DFT results

Calculations on W2CoCuAl4 (R-3m) with r²SCAN yield a calculated density of 9.038 g/cm3, an average nearest-neighbor distance ⟨dNN⟩ of 2.496 angstrom, an a-axis length of 4.319 angstrom, a lattice parameter c of 20.41 angstrom and a W-site bond length averaged over the 14 nearest neighbours of 2.797 angstrom. Calculations on Hg2Mg6S7Se (P3m1) with r²SCAN yield a calculated density of 3.696 g/cm3, an average nearest-neighbor distance ⟨dNN⟩ of 2.469 angstrom, an a-axis length of 4.091 angstrom, a lattice parameter c of 26.36 angstrom and a Mg-site bond length averaged over the 4 nearest neighbours of 2.472 angstrom.